First-principles data

RPBE on rescaled r2SCAN geometries run on cubic cobalt monosilicide [P213], Cl at an interstitial site, in equilibrium with HCl and H2 at 1 bar each, compound phases excluded (remark: not checked against measurements; the small cell strains the interstitial, raising its energy) finished: log10 of the chlorine solubility (atoms per host atom) at 100 °C = -131.5, log10 of the chlorine solubility (atoms per host atom) at 400 °C = -75.3, log10 of the chlorine solubility (atoms per host atom) at 800 °C = -49.2